Simulation summary

## Pb2ZnF6 (space group Cmce), element: F, temperature: 800, vacancies: 2
PET-MAD corrected by r2SCAN, by classical dynamics results
log₁₀ D*(F) (value or upper bound, 800 K, 2% F vacancies, MD with a DFT-corrected MLIP): -5.84 cm²/s
log₁₀ F-ion conductivity (or upper bound) at 800 K with 2% F vacancies from MD with a DFT-corrected potential: -0.70 S/cm